First-principles data

We ran rev-vdW-DF2 on the reaction Ir(C2H4)2(Cp)* → Ir(C2H4)(Cp)* + C2H4* on Ir(111) precovered with 7.4 O per nm² (periodic surface cell of 1.61 square nanometres) (remark: this method missed its lab check on clean surfaces' barriers; the barrier may be far too high, as the path may not begin at the reactant's lowest pose; DFT didn't follow the whole path; the clean surface's value is doubtful) and found that its transition-state energy relative to that on the clean surface, both referenced to the gas phase is -0.27 eV.
When a C11b MoSi2 bicrystal with Ru-for-Mo substitution at its (112)[1-10] symmetric tilt boundary (2.44 solutes per nm² of boundary) is calculated with LAK + Landauer transport (remark: the same calculation in r2SCAN missed its lab check on pure metals' clean boundaries; may not be converged; sensitive to the cell, as the crystal has few channels), the excess specific resistance relative to the clean boundary is 22.4 fΩ m², the specific resistance (resistance × area) is 38.8 fΩ m², the mean electron reflection probability is 81.8 % and the ballistic Landauer conductance per unit area is 0.02112 ×10¹⁵ S/m².
We ran DFT-HSE06 on V_O near the SiO2/Si(111) interface (0.6 Å from interface 1 in a-SiO2, coordinated by 2 Si) (remark: one site in one model; this method missed its lab check) and found that its isotropic HFCC (29Si) of the atom with the largest spin population, charge state +1 is -208.0 MHz.
We ran DFT-r2SCAN on an O atom (bonded to 2 Hf at 1.91 to 1.99 Å with an angle of 122°; 2.2 Å from the defect's centre; 2.3 Å into the amorphous HfO2 from the electrode's outer plane) at a Ti vacancy (in the electrode's outer plane) in a stack of amorphous HfO2 between Ti3AlC(001) electrodes (remark: one small model of the interface; the stack's own moments are left out) and found that its Bader charge on O in the ground state is -1.27 e and its number of electrons gained by the core-ionized atom in bands within ~1 eV of E_F is 0.00.
We ran DFT-r2SCAN on an O vacancy with added H and F near the interface of amorphous SiO2 on amorphous InGaZnO4 (distance from interface 1 into the amorphous InGaZnO4: 3.3 Å) (remark: one site in one model; this method missed its lab check) and found that its d(O-H), q = +2 is 0.972 Å, its harmonic wavenumber of the O-H stretching vibration for charge state +2 is 3590 cm⁻¹, its O-H stretching-mode wavenumber including anharmonicity, charge state +2 is 3362 cm⁻¹, its harmonic O–D stretching frequency, charge state +2 is 2614 cm⁻¹ and its anharmonic stretch wavenumber of the O-D bond, charge +2 is 2493 cm⁻¹.
We ran r2SCAN+rVV10 on one Ne atom on free-standing graphene with a divacancy whose 4 rim atoms are replaced by N (at the vdW adsorption minimum) and found that its guest–midplane distance is 2.46 Å, its distance to the centre of the defect measured parallel to the sheet is 0.47 Å, its net atomic charge of Ne from Bader analysis is -0.01 e, its shortest distance between the guest Ne and the N atoms of the sheet is 3.10 Å, its shortest distance between the guest Ne and the C atoms of the sheet is 3.35 Å and its largest shift in position of a sheet atom is 0.02 Å.
We ran rev-vdW-DF2 on CH3CH2O on Mo(110) with 2.9 preadsorbed (CH3)3CN per nm² (periodic surface cell of 1.75 square nanometres) (remark: this method missed its lab check on clean surfaces) and found that its formation energy taking CH4(g), H2O(g) and H2(g) as reference states is 0.29 eV.
When Zr on Hf's site in HfO2 [Pca21] (net spin 0 μB at charge 0 and 1 μB at charge -1) is calculated with DD-r2SCAN + one-dimensional multiphonon theory with HSE06 coupling (remark: from an extrapolated curve; such values missed their lab check badly, and real capture can be far faster), the electron trapping cross-section at 300 K, direct multiphonon mechanism, trap charge 0 before capture is 1.6e-14 cm².
We ran HSE06 (relaxed in HSE06) on V_O defect in amorphous In-Mg oxide, In/Mg = 5/1 (site-averaged, E_F at the CBM, relative to ½O2) (remark: a learned potential made the glass; not checked against measurements) and found that its formation energy in charge state +2 is 2.25 eV.
We ran r2SCAN+rVV10 on a cluster of 5 Zn atoms on α-cristobalite SiO2(101) terminated by 2.4 OSi(CH3)3 and 2.4 OH groups per square nanometer (lowest-energy 3D or upright configuration) (remark: an atom lies within the surface) and found that its minimum Zn–Zn distance within the cluster is 2.55 Å, its nearest-neighbour distance to surface H is 2.78 Å, its Bader charge transfer from the cluster to the support (positive when the cluster loses electrons) is 0.12 e, its cluster-projected net spin moment, Hirshfeld scheme is 0.0 Bohr magnetons and its adhesion energy from a single-point free-cluster reference at the supported geometry (positive if bound) is 0.63 eV.
We ran B3LYP-D4/C-PCM with no outer waters on [VF2(OH)(H2O)3] in water (octahedral triplet, two unpaired electrons) and found that its bond distance d(O–H) for the H with the most positive atomic charge is 0.972 Å, its vibrational ZPE is 236.9 kJ/mol and its coordination number of V is 6.
We ran r2SCAN on r2SCAN+rVV10 geometries on 2H-WSe2 (P63/mmc) with Mo on 4.17% of the W sites (6.7×10²⁰ cm⁻³) (bulk layered crystal, periodic array of neutral dopants, at the undoped r2SCAN+rVV10 lattice, no spin-orbit coupling) (remark: not checked against measurements) and found that its electron–dopant coupling strength (RMS matrix element × cell volume, Δk = 0.64 Å⁻¹, 0.01 eV from the CB edge) is 9 eV Å³.
When an O atom (bonded to Ru, and to As and In of the surface) of intact adsorbed RuO4 on bare In0.5Ga0.5As(110) (coverage 0.69 per nm²) is calculated with r2SCAN ΔSCF on r2SCAN+rVV10 geometries (remark: not checked against measurements; the alloy is an ordered stand-in; a bond of the surface opens; less sure, as electrons probably drifted into a level that the hole pulls down), the ΔBE(O 1s) vs. O bonded to Ru in RuO4(g) is -3.34 eV and the screening contribution to the O 1s binding energy shift with respect to O bound to Ru in gaseous RuO4 is -2.37 eV.
We ran ωB97M-V/SMD//B3LYP-D4 on the reaction of the HF2⁻ anion with Si(OSiH3)(OH)2–OSiH3 (model compound for SiO2) that cleaves the Si–O linkage in water (4 extra explicit H2O, [etchant] = 1 M, associative alternative to the lowest pathway found) (remark: this method missed its lab check) and found that its free energy of activation ΔG_act (25 °C, max. rise from reactants or any prior minimum) is 54.5 kJ/mol.
We ran ωB97X-D3(BJ) on the post-reaction adduct of the gas-phase exchange reaction TaBr5 + Al(N(CH3)2)3 → Ta(N(CH3)2)Br4 + Al(N(CH3)2)2Br (singlet state) and found that its r_Al–Br (bond formed during the reaction) is 2.29 Å and its Mayer bond order (MBO) of the Al–Br bond created during the reaction is 1.12.
When a Ca–vacancy defect pair (Ca_Ga–Va_O) in beta-Ga2O3 [No. 12] (charge 0, spin 1/2, on the O site with 3 Ga at a mean 1.91 Å and the Ga site with 6 O at a mean 2.00 Å, about C1 symmetry, nucleus: Ga with 3 O at 1.83 to 1.86 Å, with the most spin) is calculated with PBEsol on HSE06 geometries (remark: this charge is never the stable one), the ⁶⁹Ga quadrupolar coupling constant C_Q is 29.3 MHz and the ∫(ρ↑ − ρ↓) dV over the atom's Voronoi cell is 0.393 electrons.
When vacancy-mediated Te diffusion on the As sublattice in GaAs (path: the lowest for long-range travel, charge -2) is calculated with DFT-r2SCAN, the migration energy ΔE_m is 3.22 eV.
We ran r2SCAN on HSE06 geometries on a B–Fe defect pair (B_Ga–Fe_Ga) in GaN (charge 0, spin 5/2, about C1 symmetry, nucleus: Ga with 4 N at 1.94 to 1.95 Å, 3.17 Å from the atom with the most spin) (remark: the isotropic part lacks core polarization; in a test radical the isotropic part was over 25% off the all-electron value) and found that its ⁶⁹Ga isotropic hyperfine coupling is 7.33 MHz and its b(⁶⁹Ga) (axial hf term, A∥ = a + 2b) is 1.11 MHz.
We ran PBE0-D3(BJ)//ωB97X-D3(BJ) on the formation of RuHBr(CO)4 from Ru(CO)4 and HBr by gas-phase oxidative addition (remark: the same calculation in ωB97M-V missed its lab check on transition metals' reaction enthalpies) and found that its molar reaction enthalpy Δ_rH at T = 298 K is -150.6 kJ/mol.
We ran r2SCAN with semicore states on an O atom (bonded to 2 In and 1 Ga at 1.87 to 2.10 Å) (the higher in coupling of 2 such) in amorphous In-Ga oxide (In:Ga = 2:1) (defect-free, quenched sample 6) (remark: such values missed their lab check; a learned potential made the glass) and found that its C_Q (e²qQ/h) of ¹⁷O is 4.63 MHz.
We ran DFT-HSE06 on a Si vacancy near the SiO2/4H-SiC interface on the polar faces (model 3) (Si-face 4H-SiC (0001) with SiO2, interface 1, site 0.6 Å inside the 4H-SiC bonded to 3 C atoms and 1 O atoms) (remark: one site in one model; this method missed its lab check) and found that its isotropic part of the C-13 hyperfine tensor on the atom with the most spin, charge state -3 is 134.9 MHz.
When an O atom (bonded to 1 In and 2 Ga; 3.01 Å from the defect) at an O vacancy (charge 0; the missing O was bonded to 1 In and 2 Ga; nearest metals In at 1.7 Å, Ga at 1.8 Å, Ga at 2.8 Å, Ga at 3.1 Å and In at 3.3 Å) in amorphous In-Ga oxide (In:Ga = 1:2) is calculated with LAK on r2SCAN geometries (remark: such values missed their lab check; a learned potential made the glass; includes a lasting rearrangement of the glass), the C_Q (e²qQ/h) of ¹⁷O is 5.40 MHz.
We ran DFT-r2SCAN on an O atom (bonded to 2 Ga and 1 Zn; 2.58 Å from the defect) at an O vacancy holding two H (charge +2; as one H on metal and a hydroxyl; the missing O was bonded to 3 Ga; nearest metals Ga at 1.8 Å, Ga at 2.0 Å, Ga at 2.2 Å, Ga at 3.1 Å and Zn at 3.6 Å) in amorphous Ga-Zn mixed oxide with a molar Ga-to-Zn ratio of 5:1 (remark: not checked against measurements; a learned potential made the glass; without the cell's charged background, about 0.2 eV higher per unit of positive charge; with the core hole its sign may differ) and found that its ΔE_B(O 1s, initial state) with respect to the pristine-film O average is 0.24 eV and its initial-state O 1s core-level binding energy shift relative to the same atom in the defect-free structure is 0.34 eV.
We ran HSE06 on r2SCAN+rVV10 geometries on a free-standing (011) film of 8 cation layers cut from monoclinic (P21/c) Hf0.5Zr0.5O2 (Hf and Zr in alternate planes, with 1 × (O added as a peroxide) on each face per 38 Å² cell) (remark: this method missed its lab check; the k-mesh can miss a band edge) and found that its ionisation potential from the bulk valence band maximum at the higher-vacuum-level face is 8.36 eV and its IE from the bulk valence band edge (lower-E_vac face) is 8.19 eV.
We ran DFT-r2SCAN on a (V_O + 2H) defect near the interface of Al2O3 with the Al0.25Ga0.75N(0001) substrate (0.8 Å into amorphous Al2O3 from interface 1 (Ga face, (0001), of Al0.25Ga0.75N)) (remark: one site in one model; a nearby site is lower; a lower state of another sort isn't counted; a lower structure may be missing; not checked against measurements) and found that its binding energy (positive if bound) relative to 2 separate atoms of interstitial H 4.8 Å into the amorphous Al2O3 (Fermi level at mid-gap of Al0.25Ga0.75N) is -0.98 eV.
We ran r2SCAN ΔSCF on r2SCAN+rVV10 geometries on a surface O atom (bonded to 3 Zn, and to Si of the adsorbate; 0.1 Å below the adsorbate-free surface's top heavy atom) beside reacted Si2H6 (split into H4Si2 (on O and Zn) and 2 × H (on Zn)) on pristine (10-10)-oriented slab of wurtzite-phase ZnO (adsorbed at an areal density of 0.75/nm²) (remark: its lab check passed, but had no case like this; other products may be lower) and found that its O 1s BE (vs. E_vac of the adsorbate-free surface, one-point calibration to experiment) is 536.55 eV, its O 1s core-level shift with respect to the substrate line is 1.08 eV, its O 1s CLS in the initial-state approximation, relative to the substrate peak is 0.57 eV and its final-state component of the O 1s CLS (referenced to the substrate line) is 0.51 eV.
We ran r2SCAN on r2SCAN+rVV10 geometries on the reaction Ga-O + NH3 → Ga-NH2 + H-O of one molecule with one Ga-O bond in InGaZnO4 in non-crystalline form (one site chosen for a low-lying TS, bond length 2 Å, attacked Ga neighbors: 5 O, leaving O neighbors: 2 Ga + 2 In, angles to the bond: 93°, 100°, 121°) (remark: not checked against measurements; a learned potential made the glass; other bonds change too; the search is unsure in glasses with a metal) and found that its pre-reaction complex (PRC) formation energy from the free gas molecule and the empty glass host is -0.53 eV.
We ran transition-state theory with Eckart tunneling on r2SCAN-D4//ωB97X-D3(BJ) on the gas-phase formation of W(CH3)4Cl2 and CH4 from W(CH3)5Cl and HCl by protonolysis (remark: the same calculation in ωB97M-V missed its lab check on rates) and found that its log10(k_∞/cm³ molecule⁻¹ s⁻¹) at 100 °C is -19.1, its log10(k_∞/cm³ molecule⁻¹ s⁻¹) at 200 °C is -18.1, its log10(k_∞/cm³ molecule⁻¹ s⁻¹) at 300 °C is -17.4 and its log10(k_∞/cm³ molecule⁻¹ s⁻¹) at 400 °C is -16.8.
When Tc on Ti's site in rutile TiO2 [P42/mnm] (charge -1, spin 1, about D2h symmetry, nucleus: Tc with 6 O at 2.00 to 2.05 Å, part of the defect and with the most spin) is calculated with DFT-HSE06 (remark: not checked against measurements), the C_Q(⁹⁹Tc) is -24.8 MHz and the asymmetry of the EFG tensor is 0.54.
We ran harmonic transition-state theory on rev-vdW-DF2 on the surface step ZrCl4* + AlI3* → AlClI3* + ZrCl3* at the Al-terminated (110) facet of D0_23-type ZrAl3 (remark: this method missed its lab check on barriers; a lower path, on which other bonds change too, may exist; a much lower path may exist; further bonds break past the saddle) and found that its log₁₀(k_1/s⁻¹), forward step, per site with θ = 1 for each adsorbed reactant, T = 200 °C is -10.4, its log₁₀(k_1/s⁻¹), forward step, per site with θ = 1 for each adsorbed reactant, T = 300 °C is -6.2, its log₁₀(k_1/s⁻¹), forward step, per site with θ = 1 for each adsorbed reactant, T = 400 °C is -3.3 and its 300 °C reverse rate constant per site at unit coverages, log10(k/s⁻¹) is 6.9.
When an ordered monolayer of the sulfonic acid C18H38O3S (R-SO3H → RSO3* + ½ H2, R = octadecyl) on clean Ta(110) single-crystal surface (molecular coverage 3.72 nm⁻², 2 per periodic cell) is calculated with optB88-vdW on rev-vdW-DF2 geometries (remark: not checked against measurements; noisy by about 0.05 eV), the work function Φ of the uncoated substrate is 4.99 eV.
When the reaction Hf(cyclo[CCHCHCHCH])(N(CH3)2)3* → Hf(N(CH3)2)3* + cyclo[CCHCHCHCH]* on Hf/N-terminated HfN(100) is calculated with harmonic transition-state theory on optB88-vdW//rev-vdW-DF2 (remark: the same calculation in rev-vdW-DF2 missed its lab check on barriers; no saddle was found on the path), the 300 °C reverse rate constant per site at unit coverages, log10(k/s⁻¹) is 13.0.